When vacancy-mediated migration of chromium in MoP (molybdenum phosphide) (No. 187) (on the Mo sublattice, in a pair with one Mo vacancy) is calculated with RPBE on r2SCAN geometries, the μ(Cr) at the transition state is 0 Bohr magnetons.